Formula  Symmetry  Theory  Computed band gap [eV]
NbTaSe  P4/nmm  r²SCAN+SOC  0.0